Computed values

- Ir2Ru4Sc3Hf3 (space group P4/mmm): r²SCAN+rVV10 density of states within about 0.4 eV of the Fermi level 0.260 states/eV per atom
- SnSi6C2Ge5 (space group R3m), external pressure of 3 GPa: DFT (PBEsol) density of states within about 0.4 eV of the Fermi level 0.095 states/eV per atom
- SnCdPb2Te4 (space group Cmme): BEEF-vdW density of states within about 0.4 eV of the Fermi level 0.118 states/eV per atom
- PtCoSe4 (space group P2/m): DFT (r2SCAN) density of states within about 0.4 eV of the Fermi level 0.349 states/eV per atom